First-principles data

ordered PtPd3As0.5P0.5 in Cm, monoclinic by DFT-HSE06 → theoretical E_gap 0.0 eV
TaNb2CrN2(100) slab in P4/nmm, tetragonal, 4.6 Å film by DFT-HSE06 → theoretical E_gap 0.0 eV